First-principles data

Formula & Symmetry & System & Functional & Remark & Result \\
\hline
the reaction RhCl(CO)2* → Rh(CO)2* + Cl* on Rh(111) precovered with 23.8 B per nm² & - & 1.01 nm² cell & optB88-vdW//rev-vdW-DF2 & the same calculation in rev-vdW-DF2 missed its lab check on clean surfaces' barriers; the layer has a lower arrangement that the search missed; the barrier may be too high, as the path starts above the reactants' lowest state; the saddle has no imaginary mode on a rigid slab; the surface itself rearranges; the layer rearranges into a lower form than its reference & energy of the transition state relative to the gas-phase reactant -3.72 eV; energy of the transition state less that on the clean surface, both relative to the gas -0.42 eV \\
anatase TiO2 & I41/amd & F on O's site next to interstitial H, charge +2, C1 but nearly Cs symmetry, local vibrational mode: the 2nd highest of 2, a bend or wag of H across its bond to O & RPBE at r2SCAN's lattice & the defect's name may not fit its relaxed structure & harmonic wavenumber 917 cm-1 \\
Mn segregated at the Σ7 (321)[-111] symmetric tilt grain boundary in fcc Cu & - & A = 0.96 nm² per solute & RPBE & only its sign in r2SCAN was checked against measurements & Rice-Wang change in the work of separation per solute atom (negative if embrittling) (solute left where the cleavage finds it) 0.29 eV \\
BN & F-43m, No. 216 & boron-vacancy-assisted migration of boron-site silicon, path: the lowest for long-range travel, charge -2 & HSE06 hybrid DFT & not checked against measurements & migration barrier 3.88 eV; migration volume (positive if pressure raises the barrier) 0.7 Å³; slope of the migration barrier with tensile biaxial strain in the (001) plane (minimum over orientations) -124 meV/%; slope of the migration barrier with tensile biaxial strain in the (001) plane (maximum over orientations) 149 meV/%; slope of the migration barrier with tensile strain under uniaxial stress along [110] (minimum over orientations) -67 meV/%; slope of the migration barrier with tensile strain under uniaxial stress along [110] (maximum over orientations) 77 meV/% \\
Ne + Cr system (two neutral atoms in free space) & - & lowest electronic state found, relative to the separated-atom limit & scalar-relativistic Hartree-Fock & not checked against measurements & interaction energy (0.9 Å apart) 75.08 eV; interaction energy (1 Å apart) 50.15 eV; interaction energy (1.1 Å apart) 32.42 eV; interaction energy (1.2 Å apart) 20.69 eV; interaction energy (1.3 Å apart) 13.21 eV; interaction energy (1.4 Å apart) 8.560 eV \\
interstitially incorporated Mn in amorphous SiO$_{2}$ & - & midgap Fermi level & HSE06 on r2SCAN geometries & not checked against measurements; a learned potential made the glass & most stable charge state 2 e \\
Cl substituting for Ni at the (101) twin boundary in MnP-type NiSi & - & one solute atom per 1.01 nm² & RPBE & not checked against measurements; the solute relaxes over 1 Å off that site & segregation energy from a substitutional site in bulk NiSi (negative if bound) (most stable site) -2.42 eV \\
baddeleyite-type HfO$_{2}$ & - & V$_{Hf}$, charge -3, spin 1/2, about C1 symmetry, nucleus: Hf with 7 O at 2.05 to 2.25 Å, 4.05 Å from the atom with the most spin & PBEsol on HSE06 geometries & this charge is never the stable one; the isotropic part lacks core polarization & isotropic ¹⁷⁷Hf hyperfine coupling a 9.99 MHz; axial ¹⁷⁷Hf hyperfine coupling b (A∥ = a + 2b) 3.51 MHz \\
F interstitial in 1:3:6 (In:Ga:Zn) amorphous In-Ga-Zn oxide & - & fluoride site in the -1 state, F bound to 3 Zn (2.06, 2.10, 2.23 Å), E$_{F}$ at the CB edge, vs. ½F$_{2}$ & HSE06 hybrid DFT & a learned potential made the glass; not checked against measurements; one site in one model & formation energy (charge -1) -3.62 eV \\
atomic Br adsorbed on Mo/Si-terminated tetragonal MoSi2(110) & - & - & r2SCAN+rVV10//rev-vdW-DF2 & the same calculation in rev-vdW-DF2 missed its lab check & adsorption energy (negative if bound) -3.35 eV; formation energy (against HBr(g) and H2(g)) -1.66 eV \\
clean cobalt (0001) surface & - & H2 adsorbed on a full inhibitor layer of bis(dimethylamino)dimethylsilane (bound by SiMe2(NMe2)2 → SiC6H17N2* + ½ H2; 0.7 per nm²), cell footprint 1.47 nm² & r2SCAN+rVV10 & this method missed its lab check on layers' densities and losses; includes a rearrangement of the surface & molecular adsorption energy (negative if bound) -0.14 eV \\
the gas-phase dissociation ZrOI → ZrI + O & - & - & CCSD(T)//ωB97X-D3(BJ) & not checked against measurements; some of this molecule's thresholds have a large triples correction; a ground state's spin is unsure & bond dissociation energy at 0 K 8.07 eV \\
MgO & Fm-3m & B on Mg's site next to B on Mg's site, charge 0, C2 symmetry & RPBE at r2SCAN's lattice & the structure may be metastable in r2SCAN & bond length B-O (the shortest at the defect) 1.502 Å; bond length B-O (the 2nd shortest at the defect) 1.503 Å \\
(101) surface of α-cristobalite SiO$_{2}$ with 4.9 Q³ silanols/nm² & - & band of the O-H stretch of hydrogen-bonded OH bonded to Si (one mode per cell) at the reacting site after the step Hf-O-H* + HfCl4 → Hf-O-HfCl3* + HCl (earlier: HfCl4 binds at O-H and loses Cl as HCl, then H2O replaces the grafted group's Cl with OH, releasing HCl (three times)), cell covering 1.6 square nanometres & rev-vdW-DF2 & not checked against measurements; the product may have lower forms & infrared intensity (per cell, field normal to the surface) 140 km/mol \\
amorphous InGaZnO4 & - & In atom (neighbours O at 2.07, 2.09, 2.11, 2.12 and 2.30 Å; nearest metal Zn at 3.02 Å; 5.78 Å from the defect) at an O vacancy holding one H (charge 0; as H on metal; the missing O was bonded to 1 Ga and 2 Zn; nearest metals Zn at 1.9 Å, Ga at 1.9 Å, Zn at 2.2 Å, Ga at 2.8 Å and Zn at 2.9 Å) & r2SCAN meta-GGA & not checked against measurements; a learned potential made the glass; the structure isn't a minimum in HSE06; this method's Ga and In couplings were 30 to 70% too small in two measured radicals; the isotropic part lacks core polarization; this form is never the stable one in HSE06 & isotropic ¹¹⁵In hyperfine coupling 36.3 MHz; principal ¹¹⁵In hyperfine value (smallest in size) 32.6 MHz; principal ¹¹⁵In hyperfine value (middle in size) 33.4 MHz; principal ¹¹⁵In hyperfine value (largest in size) 43.0 MHz \\
Al$_{3}$Pt$_{2}$ & P-3m1, No. 164 & 0.2 atomic percent excess aluminum & r2SCAN + transition-state theory with r2SCAN vibrations & this method missed its lab check on diffusion in compounds; a lower path may exist & Arrhenius activation energy at 300 °C of the net-transport (not tracer) diffusivity of whole formula units (along c) 3.60 eV; log10 of the net-transport (not tracer) diffusivity of whole formula units in cm²/s at 100 °C (along c) -49.8; log10 of the net-transport (not tracer) diffusivity of whole formula units in cm²/s at 300 °C (along c) -32.9; log10 of the net-transport (not tracer) diffusivity of whole formula units in cm²/s at 400 °C (along c) -28.2; prefactor of the net-transport (not tracer) diffusivity of whole formula units (along c) 0.06 cm²/s; activation volume of the net-transport (not tracer) diffusivity of whole formula units (along c) 1.15 atomic volumes \\